{"compound": "hydroxylated (-111) surface of monoclinic HfO2 with 2.3 terminal and 2.3 bridging OH groups per nm²", "system": "C atom (bonded to 3 H and Hf, and to Hf of the surface) of intact adsorbed HfCp2Me2, surface coverage 0.76 nm⁻²", "method": "r²SCAN+rVV10", "length of the shortest carbon–hydrogen bond [Å]": 1.09, "maximum bond distance r_max(C–H) [Å]": 1.10, "d(C–Hf) [Å]": 2.26, "C(adsorbate)-Hf(surface) bond distance [Å]": 2.78, "height relative to the topmost heavy atom of the surface before adsorption [Å]": 1.1}
{"compound": "bare (110)-oriented surface of rutile-structured TiO2", "system": "C atom (in C2H6Al; bonded to 3 H and Al; C-Al 1.95 Å) of the adsorbed product of the step AlMe3 → AlMe2* + Me*, surface coverage 0.87 nm⁻²", "method": "r²SCAN+rVV10", "remark": "the product may have lower forms", "length of the shortest carbon–hydrogen bond [Å]": 1.09, "maximum bond distance r_max(C–H) [Å]": 1.10, "height relative to the topmost heavy atom of the surface before adsorption [Å]": 2.8}
{"compound": "amorphous Al2O3 with 7.2 OH per nm²", "system": "C atom (bonded to 3 H and O) of intact adsorbed Hf(MeCp)2Me(OMe), coverage 0.45 per nm²", "method": "r²SCAN+rVV10", "remark": "one small patch, and a learned potential made the glass; the surface is metastable, as it has a lower form; a bond of the surface opens", "length of the shortest carbon–hydrogen bond [Å]": 1.09, "maximum bond distance r_max(C–H) [Å]": 1.10, "d(C–O) [Å]": 1.41, "height relative to the topmost heavy atom of the surface before adsorption [Å]": 1.2}
{"compound": "(101) facet of SiO2 in the α-cristobalite phase capped with 4.9 F per nm²", "system": "C atom (bonded to 3 H and N; one of 8 alike) of intact adsorbed Zr(NMe2)4, surface coverage 0.61 nm⁻²", "method": "r²SCAN+rVV10", "remark": "at best metastable, as a reacted form is lower", "length of the shortest carbon–hydrogen bond [Å]": 1.09, "maximum bond distance r_max(C–H) [Å]": 1.10, "d(C–N) [Å]": 1.45, "height relative to the topmost heavy atom of the surface before adsorption [Å]": 2.5}